First-principles data

Task: estimate the HSE06 hybrid DFT result for O-deficient site (V_O) with added F close to the a-HfO$_{2}$/a-InGa$_{3}$Zn$_{2}$O$_{8}$ interface (0.7 Å deep in a-InGa$_{3}$Zn$_{2}$O$_{8}$, measured from interface 1) (remark: one site in one model; shallow levels aren't counted).
Answer: stable defect charge from VBM to CBM of amorphous InGa$_{3}$Zn$_{2}$O$_{8}$ 1 e